Hg2CuBSe4 (I-4) was studied in HSE06 with spin-orbit coupling, where its E_g (HSE06+SOC) equals 0.62 eV, its HSE06 valence-band split-off gap Δ_so equals 0.294 eV, its HSE06 spin-splitting energy ΔE at the VBM equals 0.000 meV, its linear spin-splitting coefficient at the valence band maximum (HSE06) equals 0.05 eV Å, its proportion of Rashba-type spin texture at the VB edge calculated with HSE06 equals 0.00 % and its HSE06 spin splitting at the conduction band minimum equals 0.000 meV.
A Be interstitial defect in ordered CuIn0.5Ga0.5TeSe (C2) was studied in r2SCAN+rVV10, against HSE06's band edges, where its donor level below the CBM equals 0.39 eV and its deepest defect energy level (above the VBM or below the CBM, whichever is closer) equals 0.39 eV.